First-principles data

Cs<sub>3</sub>RbSc<sub>4</sub>S<sub>8</sub> [R3m, #160] / WC (remark: doubtful: it includes the strain energy of another functional's geometry) / enthalpy of mixing ΔH<sub>mix</sub> from the R3m end members CsScS<sub>2</sub> and RbScS<sub>2</sub> 2.995 meV/atom